First-principles data

LDA predicts that ordered CdS0.4Se0.2Te0.4 (Cm) (remark: doubtful: the gap is so narrow that the bands may be inverted) has a harmonic average of the effective mass of holes over crystal directions of 0.083 m_e. SevenNet-l3i5 (machine-learned potential) predicts that Al2Ga2Mn3 (C2/m) has a bulk modulus of 102 GPa. r²SCAN+D3(BJ) gives a (11-20) slab of Au2CuSn3 (P6_322) (7.4 Å film) a surface energy γ of 0.96 J m⁻². r²SCAN+SOC predicts that a neutral antimony-on-indium antisite (Sb_In) in AgAu2InSb (P3m1) (30-atom cell, from the pure elements) (remark: doubtful: it includes the strain energy of another functional's geometry) has a defect formation enthalpy ΔHf of 0.61 eV. r2SCAN predicts that a (11-20) slab of barium metatantalate (P-31m) (8.0 Å film) has an average nearest-neighbor distance of 2.004 Å, a vertical distance between the film's topmost and bottommost nuclei of 7.439 Å and a shortest interatomic distance of 1.786 Å. PBEsol gives a (110) slab of NbRu5Si4 (P4/mmm) (8.2 Å film) a calculated bandgap energy of 0.00 eV. r²SCAN+rVV10 predicts that a sheet of HfS6VZr (R3) (2 layers) has a net magnetic moment μ of 0.11 μB per atom. r2SCAN predicts that a (001) slab of B3IrNb (Cmcm) (7.9 Å film) has a D(E) averaged from about 0.2 eV below to about 0.2 eV above EF of 0.279 states/eV per atom. r²SCAN+D3(BJ) gives a neutral Nb-on-V antisite in VNbO4 (P-6m2) (24-atom cell, from the pure elements) (remark: doubtful: it includes the strain energy of another functional's geometry) a defect formation enthalpy ΔHf of -1.35 eV. vdW-DF-cx predicts that La6CuAuAl6Si4 (P-62m) (remark: doubtful: it includes the strain energy of another functional's geometry) has a heat of formation of -0.63 eV per atom. MACE-MPA-0 (machine-learned potential) predicts that ordered Mg0.25Cd0.25Zn0.5Te (Fmm2) has a V/N of 32.7 A^3/atom. HSE06 gives a (001) slab of Cr2HfN5Zr2 (C2/m) (9.8 Å film) (remark: doubtful) a workfunction of 2.03 eV.